Bi2As2Se3O4 (Amm2) was studied in DFT (r2SCAN) (remark: doubtful: the cell and its end members may not have kept one structure), where its enthalpy of mixing ΔH_mix from the Amm2 end members Bi4Se3O4 and As4Se3O4 equals 23.80 meV per atom.